Computed values

Calculations on orthorhombic Pmc2₁ MgZnO₂ with W at 1.3×10²¹ cm⁻³ on 6.25% of Zn sites (ordered alloy, periodic array of neutral dopants, at the undoped r2SCAN lattice, site symmetry 1, no spin-orbit coupling) with LAK on r2SCAN geometries (remark: not checked against measurements; another form is close in energy, and other methods may prefer it) yield a calculated mean energy of the lowest majority-spin impurity band in the gap (above the valence band edge) of 1.80 eV, a calculated bottom of the lowest majority-spin impurity band in the gap (above the valence band edge) of 1.62 eV, a calculated top of the lowest majority-spin impurity band in the gap (above the valence band edge) of 1.93 eV, a filling of the lowest majority-spin impurity band in the gap of 100 %, a share on W of the lowest majority-spin impurity band in the gap of 55 % and a share on W's neighbors of the lowest majority-spin impurity band in the gap of 20 %.
Calculations on GaAs (F-43m) with Ti replacing 3.12% of the Ga atoms (6.9×10²⁰ cm⁻³) (without spin-orbit coupling, r2SCAN cell size and shape kept as before doping, periodically spaced neutral dopants, local point group -42m) with TASK on r2SCAN geometries (remark: not checked against measurements; another form is close in energy, and other methods may prefer it) yield a calculated mean energy of the lowest majority-spin impurity band in the gap (above the valence band edge) of 0.60 eV, a calculated bottom of the lowest majority-spin impurity band in the gap (above the valence band edge) of 0.54 eV, a calculated top of the lowest majority-spin impurity band in the gap (above the valence band edge) of 0.63 eV, a filling of the lowest majority-spin impurity band in the gap of 100 %, a share on Ti of the lowest majority-spin impurity band in the gap of 80 % and a share on Ti's neighbors of the lowest majority-spin impurity band in the gap of 3 %.
Calculations on P-3m1 HfS₂ doped with 1.7×10^21 cm^-3 V on Hf sites (11.1% substitution) (layered bulk, neutral dopants in a periodic supercell, undoped r2SCAN+rVV10 lattice parameters, without SOC) with TASK on r2SCAN+rVV10 geometries (remark: not checked against measurements) yield a calculated mean energy of the lowest majority-spin impurity band in the gap (above the valence band edge) of 0.15 eV, a calculated bottom of the lowest majority-spin impurity band in the gap (above the valence band edge) of 0.03 eV, a calculated top of the lowest majority-spin impurity band in the gap (above the valence band edge) of 0.29 eV, a filling of the lowest majority-spin impurity band in the gap of 50 %, a share on V of the lowest majority-spin impurity band in the gap of 71 % and a share on V's neighbors of the lowest majority-spin impurity band in the gap of 15 %.